DFT results

1. ZrTa3C4 (space group R-3m), neutral Ta vacancy (site 1 of 2), 32-atom cell, from the pure elements: PET-OMAD-S (machine-learned potential) formation energy 5.83 eV
2. AuAsS4 (space group P-1), neutral Au-on-S antisite (site 3 of 4), 36-atom cell, from the pure elements: MACE-MPA-0 (machine-learned potential) (remark: doubtful: it includes the strain energy of another functional's geometry) formation energy 0.25 eV
3. CeCo₁₂B₆ (space group R3̄m), neutral vacancy on the Co sublattice (4-fold site), 38-atom cell, μi = μi(pure element): PET-OMat-S (machine-learned potential) formation energy 2.39 eV
4. CdHgSeTe (space group R3m), neutral vacancy on the Cd sublattice, 28-atom cell, μi = μi(pure element): r2SCAN+rVV10 (remark: doubtful: it includes the strain energy of another functional's geometry) formation energy 2.79 eV
5. InAl7P2As6 (space group R3m), neutral Al vacancy (site 7 of 7), 48-atom cell, from the pure elements: r2SCAN+D3(BJ) formation energy 4.71 eV
6. AgMnSe2 (space group P-3m1), neutral Se vacancy, 36-atom cell, from the pure elements: r2SCAN+rVV10 formation energy 1.43 eV
7. Mg₂CdZnTe₄ (space group Cm), neutral antisite Mg on the Cd sublattice, 32-atom cell, μi = μi(pure element): PBEsol+D3(BJ) (remark: doubtful: it includes the strain energy of another functional's geometry) formation energy -1.07 eV
8. AcScO₃ (space group Imma), neutral antisite Ac on the Sc sublattice, 30-atom cell, μi = μi(pure element): r2SCAN formation energy 4.58 eV
9. Sc₂GeO₅ (space group C2/c), neutral vacancy on the O sublattice (site 7 of 8), 48-atom cell, μi = μi(pure element): OFR2 (remark: doubtful: it includes the strain energy of another functional's geometry) formation energy 6.66 eV
10. Mg₅Rh₄Ga₂ (space group P1̄), neutral vacancy on the Rh sublattice (11-fold site), 33-atom cell, μi = μi(pure element): PBEsol formation energy 1.78 eV
11. Ba3Ti2MnO9 (space group P-3m1), neutral O interstitial, 45-atom cell, from the pure elements: r2SCAN formation energy 2.17 eV
12. Ga₅AlN₆ (space group C222), neutral vacancy on the N sublattice (next to 1 Al and 3 Ga), 24-atom cell, μi = μi(pure element): vdW-DF3-opt2 formation energy 4.04 eV
13. LiCrBr₄, neutral antisite Cr on the Li sublattice in a sheet, 36-atom cell, μi = μi(pure element): MACE-MPA-0 (machine-learned potential) formation energy 1.91 eV
14. LiZn2GaSe4 (space group I-42m), neutral Se vacancy, 40-atom cell, from the pure elements: r2SCAN formation energy 3.27 eV
15. SrLa₂InN (space group P4/mmm), neutral vacancy on the Sr sublattice, 30-atom cell, μi = μi(pure element): r2SCAN+D3(BJ)-ATM formation energy 2.07 eV
16. Mg₂SiO₄ (space group I4̄2d), neutral vacancy on the O sublattice, 56-atom cell, μi = μi(pure element): PBEsol (remark: doubtful: the cell isn't fully relaxed) formation energy 5.96 eV
17. SrPtGa (space group P6̄m2), neutral interstitial N, 24-atom cell, μi = μi(pure element): LDA (remark: doubtful: it includes the strain energy of another functional's geometry) formation energy -1.19 eV
18. Tl₂PbZrS₄ (space group C2/c), neutral antisite Zr on the Pb sublattice, 32-atom cell, μi = μi(pure element): PBEsol formation energy -1.18 eV
19. Rh2In5 (space group C2/m), neutral In vacancy (14-fold site), 28-atom cell, Rh-rich: r2SCAN formation energy 0.68 eV
20. Pt₆AuGa (space group P4/mmm), neutral vacancy on the Ga sublattice, 32-atom cell, μi = μi(pure element): PBEsol formation energy 2.59 eV
21. Y2Ir4GaGe3 (space group P-4m2), neutral Ga-on-Ir antisite (site 2 of 3), 30-atom cell, from the pure elements: r2SCAN+SOC (remark: doubtful: it includes the strain energy of another functional's geometry) formation energy 1.49 eV
22. TaCuGe2 (space group P4/nmm), neutral B interstitial, 32-atom cell, from the pure elements: MACE-MPA-0 (machine-learned potential) formation energy 1.99 eV
23. Y5Bi4Te (space group I4/m), neutral Y-on-Bi antisite, 30-atom cell, from the pure elements: MACE-MPA-0 (machine-learned potential) formation energy 4.57 eV
24. In₅Ga₂PSb₆ (space group Cm), neutral antisite Ga on the In sublattice (site 1 of 5), 42-atom cell, μi = μi(pure element): PBEsol+D3(BJ) (remark: doubtful: it includes the strain energy of another functional's geometry) formation energy -0.02 eV
25. ordered WGe₀.₅Si₁.₅ (space group P2₁/m), neutral vacancy on the Ge sublattice, 24-atom cell, μi = μi(pure element): r2SCAN+SOC (remark: doubtful: it includes the strain energy of another functional's geometry) formation energy 1.80 eV
26. TiIrGe (space group P-62c), neutral Ge-on-Ir antisite (10-fold site), 36-atom cell, from the pure elements: HSE06 (remark: doubtful: it includes the strain energy of another functional's geometry) formation energy 2.37 eV
27. Cd₃Zn₂Se₄Te (space group Imm2), neutral antisite Te on the Cd sublattice (next to 2 Se and 2 Te), 30-atom cell, μi = μi(pure element): PET-OMat-S (machine-learned potential) formation energy 2.16 eV
28. MgCd₂Zn₃Te₆ (space group Pmm2), neutral vacancy on the Zn sublattice (site 3 of 3), 24-atom cell, μi = μi(pure element): WC (remark: doubtful: it includes the strain energy of another functional's geometry) formation energy 2.37 eV
29. Cd3HgZn2Se6 (space group Cm), neutral Se vacancy (next to 2 Cd, 1 Hg and 1 Zn), 36-atom cell, from the pure elements: HSE06 formation energy 2.15 eV
30. Si₃C (space group P3̄m1), neutral vacancy on the Si sublattice (next to 4 Si), 32-atom simulation cell, Si-rich chemical potentials: HSE06 (remark: doubtful: it includes the strain energy of another functional's geometry) formation energy 0.85 eV
31. TaW₂Mo (space group Immm), neutral antisite W on the Ta sublattice, 36-atom cell, μi = μi(pure element): r2SCAN formation energy 0.35 eV
32. Hf3Zr4N7 (space group C2/m), neutral Hf vacancy (site 1 of 2), 42-atom cell, from the pure elements: r2SCAN+SOC (remark: doubtful: it includes the strain energy of another functional's geometry) formation energy 2.06 eV